Computed values

1. C1 Mo1 W1 (space group Pna21): PBE formation energy -0.15 eV/atom